When Mg2TiN2 [P-3m1] is calculated with r2SCAN+rVV10, the density ρ is 3.45 g/cm³, the signed distance to the hull of all other phases (positive above) is 77 meV atom⁻¹, the E_coh is 4.86 eV/atom and the D(EF) is 0.32 per eV per atom.
We ran DFT-r2SCAN on Hf2Nb2Rh [I4/mmm] and found that its density ρ is 11.76 g/cm³, its signed distance to the hull of all other phases (positive above) is -22 meV atom⁻¹, its E_coh is 6.63 eV/atom and its D(EF) is 0.95 per eV per atom.